Calculated properties

crystal; space group; theory; remark; result
LiCr(PO4)(OH); P-1; r2SCAN+U; -; formation energy per atom -2.34 eV per atom
PdAgSn2; P-3m1; r²SCAN; metallic, and in good metals electrons carry most of the heat; "ratio of bulk modulus to shear modulus 3.70; speed of sound (longitudinal) 3.64 km/s; shear sound velocity 1.62 km/s; average elastic wave velocity vm 1.83 km/s; Debye temperature 196 K; κ_min 0.49 W/mK"
CsK2CrO4; I-42m; HSE06; -; computed band gap 2.26 eV
Y2CoNi2; Immm; r²SCAN; -; density of states at the Fermi energy 0.64 per eV per atom
Cu4ScS4; I-42m; r²SCAN; -; "color coordinate L* 53; a* (CIELAB colour) 2; CIE b* -12; C*ab 13"
MgMnGaO4; P4122; r2SCAN+U; -; "avg. Bader vol. (Mg) 4.4 Å3; avg. Bader vol. (Mn) 7.7 Å3; avg. Bader vol. (Ga) 8.9 Å3; avg. Bader vol. (O) 12.9 Å3"
Tl2TcClF5; I4mm; r²SCAN; -; "Cl-site Vzz 10.2 ×10²¹ V/m²; electric field gradient asymmetry η at the chlorine nucleus 0.00; size of the Cl NMR quadrupolar coupling CQ 20.1 MHz; highest ν_NQR(Cl) 10.0 MHz"
Mg2ScPaS6; R3; r²SCAN; -; "Sc-site Vzz 0.097 ×10²¹ V/m²; electric field gradient asymmetry η at the scandium nucleus 0.00; size of the Sc NMR quadrupolar coupling CQ 0.514 MHz; highest ν_NQR(Sc) 0.110 MHz; Pa-site Vzz -3.84 ×10²¹ V/m²; electric field gradient asymmetry η at the protactinium nucleus 0.00"